orthorhombic Mn2Fe3Co3 (space group Pmm2)
functional: LDA
calculated band gap: 0.00 eV

Ag2Ti7Cr2O19 (space group C2/m)
functional: PBE+U
magnetic moment: 0.13 μB/atom

CdPb3O4, sheet
functional: rev-vdW-DF2
electron affinity: 2.83 eV

InI (indium(I) iodide), nanosheet
functional: PBEsol
ionization potential: 4.72 eV

hexagonal Pt2Si3 (space group P6_3/mmc), under biaxial strain of -2.25% in the (0001) plane
functional: MACE-MPA-0 (machine-learned potential)
lowest optical phonon at the zone centre (negative if imaginary): 46.14 cm⁻¹

trigonal Sn3Si (space group P3m1), -1.5% [0001] uniaxial strain
functional: PBE
density of states within about 0.2 eV of the Fermi level: 0.085 states/eV per atom
energy relative to the unstrained cell: 2.077 meV/atom
uniaxial stress, positive in tension: -1.393 GPa

CaF2-type cobalt disilicide
functional: LDA
density of states within about 0.2 eV of the Fermi level: 0.342 states/eV per atom
mean Fermi velocity: 7.532 10⁵ m/s

MoS2, sheet, +1% uniaxial strain along a shortest lattice vector
functional: PBE
remark: without LO-TO splitting
highest zone-center phonon: 457 cm-1